[transition-state theory on optB88-vdW//r2SCAN+rVV10 (no better than guessing on published processes)] bare Cu(111) against SiOCH (modelled by methylated amorphous SiO₂ with 2.8 Si-CH₃ and 1.4 OH per nm²), initial uptake of HfCl4 after the inhibitor acetic acid (100 Pa; a layer with a one-molecule gap in each cell wherever it stays, which leaves SiOCH with none), gas-phase precursor at a pressure of 10 Pa (remark: r2SCAN+rVV10 missed its lab check on sticking probabilities; first steps on ideal surfaces, not a film's selectivity; one patch of a glass that a learned potential made; the slab may have a lower form; this approach missed its lab check on selectivity; uptake on Cu(111) is rough): decadic logarithm of the uptake rate ratio r(Cu(111))/r(SiOCH) at 150 °C = 0.1, decadic logarithm of the uptake rate ratio r(Cu(111))/r(SiOCH) at 250 °C = 0.6